Simulation summary

With r2SCAN+rVV10, we obtain for the reaction Si-O + H2O → Si-OH + H-O of one molecule with one Si-O bond in F-doped silicon oxide (SiOF) with 7 at.% F (amorphous Si$_{36}$F$_{8}$O$_{68}$ model) (TS, one representative site with initial d(Si–O) = 1.63 Å and ∠Si–O–Si = 130°, attacked Si neighbors 4 O, leaving O neighbors 2 Si) (remark: the glass is a bond-switching model) an attacked-Si Bader charge of 3.26 e, an atoms-in-molecules (AIM) net charge of the leaving oxygen of -1.53 e, a q$_{Bader}$(O of the molecule) of -1.42 e and a net Bader charge on the transferring H of 0.64 e. Calculations on the reaction Si-O + H2O → Si-OH + H-O of one molecule with one Si-O bond in H-containing amorphous SiOCN (11 at.% H, simulated as Si$_{40}$O$_{40}$N$_{18}$C$_{10}$H$_{14}$) (at one 1.68 Å bond picked for a low transition state, with the attacked Si bonded to 2 O and 2 C, and the leaving O to 2 Si at an angle of 133° to the bond, before the molecule comes) with r2SCAN+rVV10 (remark: the glass is a bond-switching model) yield an attacked-Si Bader charge of 3.00 e and an atoms-in-molecules (AIM) net charge of the leaving oxygen of -1.64 e. With r2SCAN+rVV10, we obtain for the reaction Si-O + H2S → Si-SH + H-O of one molecule with one Si-O bond in low-k organosilicate glass (SiCOH) with a 2:3 CH3:Si ratio (Si$_{27}$C$_{18}$O$_{45}$H$_{54}$ supercell) (in the reactant complex for cleavage of one typical Si–O bond (length 1.62 Å, Si–O–Si angle 139°, Si center bound to 4 O, departing O to 2 Si)) (remark: the glass is a bond-switching model) an attacked-Si Bader charge of 3.26 e, an atoms-in-molecules (AIM) net charge of the leaving oxygen of -1.65 e, a q$_{Bader}$(S of the molecule) of 0.00 e and a net Bader charge on the transferring H of 0.01 e. With r2SCAN+rVV10, we obtain for the reaction Si-O + HF → Si-F + H-O of one molecule with one Si-O bond in densified SiO$_{2}$ glass (at one 1.64 Å bond picked for a low product, with the attacked Si bonded to 4 O, and the leaving O to 2 Si at an angle of 123° to the bond, with the molecule beside it, before it reacts) (remark: the glass is a bond-switching model) an attacked-Si Bader charge of 3.26 e, an atoms-in-molecules (AIM) net charge of the leaving oxygen of -1.63 e, a q$_{Bader}$(F of the molecule) of -0.79 e and a net Bader charge on the transferring H of 0.76 e. With r2SCAN+rVV10, we obtain for the reaction Si-O + H2O → Si-OH + H-O of one molecule with one Si-O bond in Si$_{32}$C$_{16}$O$_{48}$H$_{32}$ supercell representing OSG (SiCOH) with one CH$_{2}$ bridge per three oxygen bridges (reaction product at one 1.63 Å bond chosen for a low-energy saddle point, where the attacked Si had 4 O neighbours and the leaving O had 2 Si, its other bond lying at 134° to this one) (remark: the glass is a bond-switching model) an attacked-Si Bader charge of 3.25 e, an atoms-in-molecules (AIM) net charge of the leaving oxygen of -1.52 e, a q$_{Bader}$(O of the molecule) of -1.45 e and a net Bader charge on the transferring H of 0.69 e. With r2SCAN+rVV10, we obtain for the reaction Si-CH3 + H2S → Si-SH + CH4 of one molecule with one Si-CH3 bond in hydrogenated amorphous silicon carbonitride (a-SiCN:H, 39 at.% H, Si$_{36}$N$_{22}$C$_{28}$H$_{54}$ cell) (before reaction, with the molecule adjacent to one 1.88 Å bond selected for low transition-state energy, the Si under attack bound to 1 N and 3 C, the leaving C to 3 H and 1 Si at 106°, 112° and 116° from the bond) (remark: the glass is a bond-switching model) an attacked-Si Bader charge of 2.85 e, an atoms-in-molecules (AIM) net charge of the leaving carbon of -0.74 e, a q$_{Bader}$(S of the molecule) of 0.09 e and a net Bader charge on the transferring H of -0.04 e. With r2SCAN+rVV10, we obtain for the reaction Si-Si + H2 → Si-H + H-Si of one molecule with one Si-Si bond in amorphous SiC:H dielectric whose H atomic fraction is 42% (represented by Si$_{40}$C$_{44}$H$_{60}$) (at one 2.28 Å bond picked as typical, with the attacked Si bonded to 2 C and 2 Si, and the leaving Si to 3 C and 1 Si at angles of 103°, 112° and 117° to the bond, with the molecule beside it, before it reacts) (remark: the glass is a bond-switching model) an attacked-Si Bader charge of 1.58 e, an atoms-in-molecules (AIM) net charge of the leaving silicon of 1.86 e, a Bader charge of the molecule's attacking hydrogen of -0.02 e and a net Bader charge on the transferring H of 0.00 e. Calculations on the reaction Si-N + H2 → Si-H + H-N of one molecule with one Si-N bond in hydrogenated amorphous silicon nitride (a-SiN:H, 20 at.% H, Si$_{44}$N$_{62}$H$_{26}$ supercell) (at one 1.75 Å bond picked for a low transition state, with the attacked Si bonded to 4 N, and the leaving N to 3 Si at angles of 116° and 133° to the bond, before the molecule comes) with r2SCAN+rVV10 (remark: the glass is a bond-switching model) yield an attacked-Si Bader charge of 3.05 e and an atoms-in-molecules (AIM) net charge of the leaving nitrogen of -2.28 e. Calculations on the reaction Si-O + H2O → Si-OH + H-O of one molecule with one Si-O bond in SiO$_{2}$ glass with six Si atoms per OH group (represented by Si$_{36}$O$_{75}$H$_{6}$) (TS, one representative site with initial d(Si–O) = 1.62 Å and ∠Si–O–Si = 131°, attacked Si neighbors 4 O, leaving O neighbors 2 Si) with r2SCAN+rVV10 (remark: the glass is a bond-switching model) yield an attacked-Si Bader charge of 3.26 e, an atoms-in-molecules (AIM) net charge of the leaving oxygen of -1.53 e, a q$_{Bader}$(O of the molecule) of -1.43 e and a net Bader charge on the transferring H of 0.66 e. Calculations on the reaction Si-O + HF → Si-F + H-O of one molecule with one Si-O bond in P-doped amorphous SiO2 (PSG) with eight Si atoms for every P atom (simulation cell Si$_{32}$P$_{4}$O$_{74}$) (in the reactant complex for cleavage of one typical Si–O bond (length 1.61 Å, Si–O–Si angle 162°, Si center bound to 4 O, departing O to 2 Si)) with r2SCAN+rVV10 (remark: the glass is a bond-switching model) yield an attacked-Si Bader charge of 3.28 e, an atoms-in-molecules (AIM) net charge of the leaving oxygen of -1.64 e, a q$_{Bader}$(F of the molecule) of -0.80 e and a net Bader charge on the transferring H of 0.76 e. With r2SCAN+rVV10, we obtain for the reaction Si-O + HBr → Si-Br + H-O of one molecule with one Si-O bond in Si$_{22}$C$_{22}$O$_{33}$H$_{66}$ model of organosilicate glass (SiCOH) with a methyl-to-silicon ratio of 1 (in the reaction product, for a 1.63 Å bond chosen as representative, where the Si under attack was bound to 3 O and 1 C and the departing O to 2 Si at 130° to the bond) (remark: the glass is a bond-switching model) an attacked-Si Bader charge of 3.02 e, an atoms-in-molecules (AIM) net charge of the leaving oxygen of -1.44 e, a q$_{Bader}$(Br of the molecule) of -0.70 e and a net Bader charge on the transferring H of 0.60 e. With r2SCAN+rVV10, we obtain for the reaction Si-CH3 + H2 → Si-H + CH4 of one molecule with one Si-CH3 bond in organosilica glass (SiCOH) with Si:CH3 = 3:1 (model composition Si$_{30}$C$_{10}$O$_{55}$H$_{30}$) (pre-reactive complex, one typical scissile bond (1.83 Å), attack at Si bearing 3 O and 1 C, leaving-group C attached to 3 H and 1 Si at 109°, 111° and 113° to the scissile bond) (remark: the glass is a bond-switching model) an attacked-Si Bader charge of 3.15 e, an atoms-in-molecules (AIM) net charge of the leaving carbon of -0.76 e, a Bader charge of the molecule's attacking hydrogen of -0.01 e and a net Bader charge on the transferring H of 0.01 e. With r2SCAN+rVV10, we obtain for the reaction Si-O + H2 → Si-H + H-O of one molecule with one Si-O bond in amorphous-phase Si$_{2}$N$_{2}$O (TS, one typical site with d(Si–O) = 1.64 Å and ∠Si–O–Si = 157° before reaction, attacked Si bound to 1 O + 3 N, leaving O to 2 Si) (remark: a learned potential made the glass) an attacked-Si Bader charge of 3.06 e, an atoms-in-molecules (AIM) net charge of the leaving oxygen of -1.51 e, a Bader charge of the molecule's attacking hydrogen of -0.54 e and a net Bader charge on the transferring H of 0.46 e.